DFT results

When hexagonal AlN in P6₃mc (wurtzite, (101̄0)[0001] shear, all other stress components relaxed) is calculated with r²SCAN, the d(Al–N) of the most stretched bond at shear strain γ = 0% is 1.887 Å, the d(Al–N) of the most stretched bond at shear strain γ = 1.4% is 1.890 Å, the d(Al–N) of the most stretched bond at shear strain γ = 3.5% is 1.896 Å, the d(Al–N) of the most stretched bond at shear strain γ = 7% is 1.908 Å, the d(Al–N) of the most stretched bond at shear strain γ = 10.5% is 1.922 Å and the d(Al–N) of the most stretched bond at shear strain γ = 14% is 1.939 Å.